Simulation summary

compound & system & method & remark & ruthenium 3d5/2 electron binding energy below the Fermi level after calibration against a single experimental peak [eV] & XPS chemical shift of Ru 3d5/2 from the substrate component [eV] & Ru 3d5/2 initial-state shift vs. the substrate line [eV] & final-state (screening) contribution to the Ru 3d5/2 binding energy shift from the substrate line [eV] \\
\hline
Ru(0001) surface with a 1/4 ML p(2×2) oxygen adlayer in hcp hollow sites & Ru atom (in C7H5O2Ru; bonded to 7 C, and to 2 Ru of the surface) of reacted RuCpEt(CO)2 (split into C7H5O2Ru (on Ru) and C2H5 (on Ru)), coverage = 0.99/nm2 & r2SCAN ΔSCF on r2SCAN+rVV10 geometries & its lab check passed, but had no case like this; other products may be lower; less sure for a transition metal in a compound & 280.40 & 0.40 & -0.01 & 0.41 \\